Ti4V2PdAu (Pm) / PET-OMAD-S (machine-learned potential) / ΔH_mix relative to Ti2VAu (Ama2) and Ti2VPd (Ama2): 1.302 meV atom⁻¹